Calculated properties

crystal	symmetry	system	theory	result
CuScTe₂	C2/m, no. 12	-	r2SCAN+rVV10	bulk modulus 50 GPa
ordered Sn₀.₁₂₅Ge₀.₈₇₅Te	R3m, no. 160	Ge self-interstitial	the study of a defect in DD-RSH-CAM (with r2SCAN+rVV10's lattice and size correction)	depth of the defect donor level below the conduction band edge (DD-RSH-CAM functional) 0.28 eV; defect acceptor level above the VBM (DD-RSH-CAM) 0.15 eV; min(E_T − E_V, E_C − E_T) for the deepest defect level in DD-RSH-CAM 0.17 eV